DFT results

r²SCAN predicts that rhombohedral GaAlTeS (R3m, No. 160) has a fixed-lattice temperature coefficient of the bandgap dE_g/dT around 300 K using r2SCAN phonons of -0.496 meV/K.